γ-InSe [R3m], biaxially strained by +2.4% in the (10-10) plane / HSE06+D3 / (10-10) out-of-plane strain -0.877 %
Nb3TiCN3 [R3m], biaxially strained by -3% in the (10-10) plane / r2SCAN meta-GGA / (10-10) out-of-plane strain 2.404 %
TaTi3C2N2 [R-3m], biaxially strained by +2.25% in the (10-10) plane / DFT (PBEsol) / (10-10) out-of-plane strain -1.254 %
CaCoNi2Ga4 [R-3m], -0.75% biaxial strain in the (10-10) plane / r2SCAN meta-GGA / (10-10) out-of-plane strain 0.601 %
RbPrSe2 [R-3m], +0.8% biaxial strain in the (10-10) plane / DFT (PBEsol) / (10-10) out-of-plane strain -0.240 %